LAK predicts that Ac$_{2}$O$_{2}$BrCl (P4mm) (remark: doubtful: it includes the strain energy of another functional's geometry) has a mixing energy relative to AcOBr and AcOCl in the P4/nmm structure of 5.227 meV atom⁻¹.
GFN1-xTB (tight binding) gives Br substituting for Se in 2H-NbSe2 (P63/mmc) (1 in 16) a DOS near E$_{F}$ (about ±0.4 eV) of 1.002 states/eV per atom.
PBEsol gives In$_{3}$P$_{2}$As (Pmm2) a calculated E$_{gap}$ (HOMO-LUMO) of 0.200 eV and a calculated largest energy gap near the Fermi level of 0.274 eV.
r2SCAN gives BiSnO$_{2}$Br (Fmm2) an electron effective mass of 0.32 mₑ.
HISS gives gallium substituting for silicon in Sc$_{2}$AlSi$_{2}$ (C2/m) (site fraction 1/12) a DOS near E$_{F}$ (about ±0.4 eV) of 0.349 states/eV per atom.
PBEsol predicts that a neutral mercury antisite on the antimony site in pyrochlore Hg$_{2}$Sb$_{2}$O$_{7}$ (44-atom supercell, referenced to the pure elements) (remark: doubtful: a missing or small moment may come from starting with too little spin, or none) has a defect formation energy of 7.29 eV.
r²SCAN+SOC gives the (1 0 0) face of BaAgSeF (P4/nmm) (4.3 Å thick) (remark: doubtful: it includes the strain energy of another functional's geometry) a specific surface energy of 0.59 J m-2.
PET-OMAD-S (machine-learned potential) gives ordered Si$_{0.75}$Ge$_{0.25}$O$_{2}$ (P$\bar{4}$) a V/N of 15.3 Å³ per atom.
HSE06 gives the (1 0 0) face of ordered InP$_{0.2}$As$_{0.8}$ (I4/mmm) (6.0 Å thick) (remark: doubtful: it includes the strain energy of another functional's geometry) a specific surface energy of 0.70 J m-2.
HSE06 gives CsInBr$_{3}$ (P$\bar{1}$) a cell length a of 6.405 Å, a b-axis lattice constant of 8.162 Å, a c of 9.467 Å, a ρ of 3.549 g cm⁻³, an avg. NN distance r$_{NN}$ of 2.799 Å and a minimum distance between any two atoms of 2.576 Å.
PBEsol gives InGa$_{2}$Al$_{2}$P$_{5}$ (Cm) an E$_{form}$ of -0.43 eV atom⁻¹.
MEAM (force field) predicts that Mn2Ni3 (C2/m) has a V/N of 11.5 Å³ per atom.